DFT results

formula, space group, case, theory, remark, result
glassy SiO_x at x = 1.75 (Si40O70 structural model), -, "reaction Si-Si + HBr → Si-Br + H-Si of one molecule with one Si-Si bond, mean over 3 typical bonds", r²SCAN on r²SCAN+rVV10 geometries, the same calculation in r2SCAN+rVV10 missed its lab check on reaction energies; the glass is a bond-switching model; many such bonds gave no path, reaction energy relative to the gas-phase molecule and the pristine glass (negative = exothermic) 1.47 eV
hydroxylated (-111) surface of monoclinic HfO2 with 2.3 terminal and 2.3 bridging OH groups per nm², -, "surface O atom (bonded to 3 Hf, and to Al of the adsorbate; 1.4 Å below the adsorbate-free surface's top heavy atom) beside intact adsorbed AlHMe2, coverage 0.76 per nm²", r²SCAN+rVV10, a bond of the surface opens, O-Hf bond length (min) 2.16 Å; largest bond length d(O–Hf) 2.26 Å; length of the O-Al bond to the adsorbed species 1.96 Å
amorphous oxide with a metal composition of In:Ga:Zn = 2:1:3, -, "In atom (neighbours O at 2.10, 2.12, 2.19, 2.22, 2.22 and 2.29 Å; nearest metal Zn at 2.97 Å; 5.39 Å from the defect) at an O vacancy holding one H (charge 0; as H on metal; the missing O was bonded to 1 In and 2 Zn; nearest metals Zn at 1.9 Å, In at 2.2 Å, Zn at 2.2 Å, In at 2.8 Å and Zn at 3.1 Å)", HSE06 on r²SCAN geometries, a learned potential made the glass; it may ionize in a larger cell; this form is never the stable one in HSE06, s-projected atomic spin population (PAW sphere) 0.003 electrons; p spin population ρ_p inside the atom's PAW sphere 0.002 electrons; d-projected spin population within the atomic PAW sphere 0.001 electrons
HZO, P-1, "Co_Hf center, an ordered alloy", DFT-r2SCAN, -, Co local moment for q = -2 (PAW sphere) 2.69 μ_B; Co local moment for q = -3 (PAW sphere) 2.03 μ_B
Zn4SeS3, P-43m, "Ar_i center, an ordered alloy", r²SCAN with HSE06 band edges, the carriers may be the host's own; a lower state may be missing; the host's gap may be too narrow, transition level ε(2+/0) measured from the VBM 0.99 eV; transition level ε(2+/0) measured down from the CBM 2.04 eV
Ruddlesden-Popper-type Ca5Zr4O13, -, "stress-free, space group Cmc21, the ideal Ruddlesden-Popper cell's axes a ≤ b", r²SCAN+rVV10, this method missed its lab check, soft-mode wavenumber along a 273 cm⁻¹; polar soft-mode frequency ω_SM along b 273 cm⁻¹; soft-mode frequency ω_s in the c direction 102 cm⁻¹; relative contribution of the soft mode to the lattice dielectric constant along a 0.19; fractional soft-mode contribution to ε_ion along b 0.19; soft-mode fraction of the ionic dielectric constant along c 0.26
tungsten carbide, P-6m2, Ta_i migration, RPBE on r²SCAN geometries, not checked against measurements; a lower path may be missing, 3D migration barrier 3.67 eV; dissolution energy of Ta at the rate-limiting saddle point (reference: bulk tantalum) 14.61 eV; interstitial migration energy E_m along a path that never takes a substitutional site 2.92 eV
H3PO4-facilitated water attack on cluster-modeled SiGe (GeH(OH)2-SiH3) with Ge-Si bond rupture in an aqueous medium, -, "3 further explicit waters, etchant at 1 mol/L, direct path with no adduct", ωB97M-V/C-PCM//B3LYP-D4, this method missed its lab check; ωB97M-V's barriers for Ge and SiGe are far above those from measured etch rates, "overall free-energy barrier ΔG‡ (25 °C, largest climb from the reactants or any earlier minimum) 180.3 kJ mol⁻¹; log10(k_Eyring/s⁻¹) per bond at 25 °C with 1 mol/L etchant -18.8"
"TaN(100) (cubic, clean, distorted)", -, "C atom (in C2H6N; bonded to 3 H and N; one of 2 alike) of reacted Sn(NMe2)4 (split into C6H18N3Sn (on Ta) and C2H6N (on Ta)), coverage 0.65 per nm²", r²SCAN on r²SCAN+rVV10 geometries, "the thin slab distorts; the surface is metastable, as it has a lower form; other products may be lower", "initial-state Bader charge of C (no core hole) 0.37 e; Bader charge on C in the core-hole state, including the charge of the hole -0.75 e; change in adsorbate Bader electron population from the ground state to the core-hole state (overestimates electron transfer) 0.48; initial-state C 1s CLS range over like atoms (max − min) 0.13 eV"
ruthenium, P63/mmc, "interstitial-interstitial C–N complex, 96-site supercell", DFT-r2SCAN, not checked against measurements; may not be converged with the k-mesh, "binding energy (most stable structure identified, positive for attraction and negative for repulsion) 0.019 eV"
"SiH3CH3* → CH3* + SiH3* on Br-precovered, Si-terminated TaSi2(10-12) (7.9 Br/nm²)", -, 1.53 nm² cell, harmonic transition-state theory on r²SCAN+rVV10//rev-vdW-DF2, "the same calculation in rev-vdW-DF2 missed its lab check on clean surfaces' barriers; the layer has a lower arrangement that the search missed; the surface itself rearranges; the layer rearranges into a higher form than its reference, and a lower one may exist; may include a further rebuilding of the surface", "common logarithm of the reaction probability per surface collision from the gas phase at 300 °C, layer blocking not included -38.7"
Zr transport along the Σ11 (113)/[1-10] symmetric tilt grain boundary in face-centred cubic Rh, -, -, DFT-r2SCAN, this method missed its lab check, segregation energy relative to the most stable site in bulk Rh (negative = favourable) -0.28 eV
diffusion of fluorine along the Σ3 (112)[1-10] symmetrical tilt grain boundary in face-centered cubic aluminum, -, -, RPBE, the same calculation in r2SCAN missed its lab check, segregation energy relative to the most stable site in bulk Al (negative = favourable) -0.47 eV
amorphous SiO2 with 4.1 OH/nm², -, "band of the O-H stretch of OH bonded to Si (one mode per cell) at the reacting site after the step (O)2Hf(NEtMe)2* + H2O → (O)2Hf(NEtMe)(OH)* + HNEtMe (earlier: Hf(NEtMe)4 binds at O-H and loses NEtMe as HNEtMe, then the grafted group loses NEtMe as HNEtMe to another O-H), 1.5 nm² cell", DFT-PBEsol, "not checked against measurements; one small patch, and a learned potential made the glass; the product may have lower forms; rough, from few k-points", IR band intensity per simulation cell (sum over both field directions parallel to the surface) 83 km/mol
amorphous indium-gallium oxide (3:1 In:Ga), -, "In atom (bonded to 6 O; 3.93 Å from the defect) at interstitial H (charge -1; as H on metal; nearest metals Ga at 1.6 Å, In at 2.3 Å, In at 3.0 Å, Ga at 3.4 Å and In at 3.5 Å)", DFT-r2SCAN, "not checked against measurements; a learned potential made the glass; usually not the lowest form at this charge; includes a lasting rearrangement of the glass; without the cell's charged background, about 0.2 eV higher per unit of positive charge; with the core hole its sign may differ", initial-state contribution to the In 1s binding energy shift from the average over In atoms in the defect-free film -0.11 eV; initial-state ΔBE(In 1s) vs. the same atom without the defect -0.03 eV
a free-standing (001) film of 6 cation layers cut from monoclinic (P21/c) Hf0.5Zr0.5O2, -, "Hf and Zr in alternate planes, 2×1 cell, bare, doped with 1 Ce for Hf per 53 Å² cell, dopants in the middle layers", one-shot HSE06 on r²SCAN+rVV10 orbitals and geometries, not checked against measurements, "doping energy per Ce atom, fluorite CeO2 source and m-HfO2 sink 0.616 eV per Ce"
monoclinic ZrO2, P21/c, "Nb on Zr's site next to interstitial F, charge +1, spin 1/2, about C1 symmetry, nucleus: Zr with 7 O at 2.05 to 2.28 Å, 3.03 Å from the atom with the most spin", DD-PBE0 on HSE06 geometries, "a lower, rearranged state exists; the isotropic part is numerically unsure by about 3 MHz; the isotropic part lacks core polarization", a_iso(⁹¹Zr) 4.03 MHz
ceria (CeO2), Fm-3m, "interstitial Co, with the pure elements as reservoirs", rev-vdW-DF2 with HSE06 band edges, a lower state may be missing; not checked against measurements, energy of defect formation with the Fermi level at the gap centre 1.25 eV; ground-state defect charge for E_F − E_V = E_g/2 2 e
TiN(111) with a full layer of O on the sites of the next N layer and H on one O in three, -, "band of the antisymmetric Ti-O stretch of O bonded to Mo and three Ti (one mode per cell) at the reacting site after the step O-H* + MoO2Cl2 → O-MoO2Cl* + HCl, 0.9 nm² cell", r²SCAN+rVV10, an idealized termination; the product may have lower forms, mean length of the bonds involved in the stretch 2.125 Å; Cartesian harmonic force constant k coupling the two atoms along their bond 1.4 eV/Å²
"loss of one H atom from adsorbed Si2H6 to the Si/Ti-terminated Ti5Si3(0001) surface, leaving SiH3SiH2* and H*", -, -, rev-vdW-DF2, "the program warned about an electronic state; the barrier may be too low, as DFT didn't follow the whole path; it probably has a faster way to split", length of the breaking Si-H bond in the transition state 1.96 Å; magnitude of the imaginary frequency at the transition state in the rigid-slab approximation 375 cm⁻¹; net Bader charge of the adsorbate at the transition state -1.03 e; zero-point energy correction to the forward activation energy -0.04 eV
Pd(111) (clean surface), -, "ordered monolayer of the carboxylic acid C7H6O2 (R-COOH → RCOO* + ½ H2, R = phenyl)", optB88-vdW on rev-vdW-DF2 geometries, "this kind of calculation missed its lab check; r2SCAN+rVV10's magnetism here may be an artefact; at one density or more, without spin, though the layer may be magnetic", "grafting density σ with minimum energy per molecule (σ = 3.81, 4.36 or 5.09) 5.09 molecules/nm²"
amorphous indium-gallium oxide (1:5 In:Ga), -, "Ga atom (bonded to 5 O at 1.86 to 2.06 Å), defect-free, quenched sample 6", DFT-r2SCAN, such values missed their lab check; a learned potential made the glass, ⁷¹Ga C_Q 10.4 MHz; quadrupole asymmetry parameter η 0.72
polar orthorhombic (space group No. 29) Hf0.5Zr0.5O2 co-substituted with La (6.25% of cation sites) and Y (6.25% of cation sites) plus compensating O-site vacancies (3.12% of O sites), -, "stress-free, one quasi-random Hf14Zr14La2Y2O62 cell", DFT-PBEsol, not checked against measurements, average ion-clamped dielectric constant ε_∞ 5.17
amorphous oxide with a metal composition of In:Ga:Zn = 1:4:1, -, "O atom (bonded to 1 Ga and 2 Zn; 3.75 Å from the defect) at an O vacancy (charge +2; the missing O was bonded to 2 Ga and 1 Zn; nearest metals Zn at 2.0 Å, Ga at 2.4 Å, Ga at 3.0 Å, Zn at 3.5 Å and In at 3.6 Å)", DFT-r2SCAN, "not checked against measurements; a learned potential made the glass; without the cell's charged background, about 0.2 eV higher per unit of positive charge; with the core hole its sign may differ", initial-state contribution to the O 1s binding energy shift from the average over O atoms in the defect-free film -0.32 eV; initial-state ΔBE(O 1s) vs. the same atom without the defect 0.33 eV